First-principles data

the gas-phase dissociative ionization e⁻ + PtHMe(cod) → PtH(cod)⁺ + CH3 + 2 e⁻, cod: 1,5-cyclooctadiene by B2GP-PLYP-D3(BJ)//ωB97X-D3(BJ) (remark: not checked against measurements) -> thermochemical threshold at 0 K 9.15 eV
the gas-phase ion-pair formation e⁻ + Pt(OH)(Me-amd) → Pt(OH)⁻ + Me-amd⁺ (rearranged) + e⁻, Me-amd: N,N'-dimethylacetamidinato by PBE0-D3(BJ)//ωB97X-D3(BJ) (remark: not checked against measurements) -> thermochemical threshold at 0 K 10.30 eV
gas-phase dissociative ionization e⁻ + ScPhCl2 → ScPhCl + Cl⁺ + 2 e⁻ by B2GP-PLYP-D3(BJ)//ωB97X-D3(BJ) (remark: not checked against measurements) -> thermochemical threshold at 0 K 18.20 eV
gas-phase ion-pair formation e⁻ + ScCp2(SH) → ScCp(SH)⁺ + Cp⁻ + e⁻ by B2GP-PLYP-D3(BJ)//ωB97X-D3(BJ) (remark: not checked against measurements) -> thermochemical threshold at 0 K 8.63 eV
the gas-phase ion-pair formation e⁻ + Mn(OH)(Me-amd) → Mn(Me-amd)⁺ + OH⁻ + e⁻, Me-amd: N,N'-dimethylacetamidinato by B2GP-PLYP-D3(BJ)//ωB97X-D3(BJ) (remark: not checked against measurements) -> thermochemical threshold at 0 K 8.61 eV
gas-phase dissociative ionization e⁻ + Ti(NMe2)3(O2CH) → Ti(NMe2)3⁺ + O2CH + 2 e⁻ by B2GP-PLYP-D3(BJ)//ωB97X-D3(BJ) (remark: not checked against measurements) -> thermochemical threshold at 0 K 10.72 eV
gas-phase dissociative electron attachment e⁻ + Zr(OMe)4(OMe2) → Zr(OMe)4⁻ + Me2O by PBE0-D3(BJ)//ωB97X-D3(BJ) (remark: not checked against measurements) -> thermochemical threshold at 0 K 0.86 eV
WCl3Br + Br⁻ channel of DEA to gaseous WCl3Br2 by CCSD(T)//ωB97X-D3(BJ) (remark: not checked against measurements; some of this molecule's thresholds have a large triples correction) -> thermochemical threshold at 0 K -1.19 eV
gas-phase dissociative electron attachment e⁻ + GaMe3(py) → GaMe2(py) + CH3⁻, py: pyridine by B2GP-PLYP-D3(BJ)//ωB97X-D3(BJ) (remark: not checked against measurements) -> thermochemical threshold at 0 K 3.17 eV
gas-phase dissociative ionization e⁻ + AsMe2(NiPr2) → AsMe2⁺ + NiPr2 + 2 e⁻ by ωB97M-V//ωB97X-D3(BJ) (remark: not checked against measurements) -> thermochemical threshold at 0 K 10.13 eV
the gas-phase dissociative ionization e⁻ + MoOCl(NMe2) → MoOCl + NMe2⁺ (rearranged) + 2 e⁻ by r²SCAN-D4//ωB97X-D3(BJ) (remark: not checked against measurements; a ground state's spin is unsure) -> thermochemical threshold at 0 K 9.24 eV
gas-phase dissociative ionization e⁻ + S(NEtMe)2 → S(NEtMe) + NEtMe⁺ (rearranged) + 2 e⁻ by PBE0-D3(BJ)//ωB97X-D3(BJ) (remark: not checked against measurements) -> thermochemical threshold at 0 K 7.19 eV
gas-phase EI fragmentation pathway Sb(NCO)3 + e⁻ → [Sb(NCO)2]⁺ + NCO + 2e⁻ by PBE0-D3(BJ)//ωB97X-D3(BJ) (remark: not checked against measurements) -> thermochemical threshold at 0 K 11.33 eV
dissociative ionization of isolated Mn(OH)(2,4-pentanedionate) by electron impact, forming Mn(OH) plus a rearranged 2,4-pentanedionate cation and 2 electrons, acac: acetylacetonato by B2GP-PLYP-D3(BJ)//ωB97X-D3(BJ) (remark: not checked against measurements) -> thermochemical threshold at 0 K 12.89 eV
production of PF3⁻ plus Ru(PF3)4 by dissociative attachment of a free electron to vapor-phase Ru(PF3)5 by PBE0-D3(BJ)//ωB97X-D3(BJ) (remark: not checked against measurements) -> thermochemical threshold at 0 K 2.13 eV
the gas-phase dissociative ionization e⁻ + W(vtms)(CO)4 → W(CO)4 + SiMe3(vinyl)⁺ + 2 e⁻, vtms: vinyltrimethylsilane by r²SCAN-D4//ωB97X-D3(BJ) (remark: not checked against measurements) -> thermochemical threshold at 0 K 10.82 eV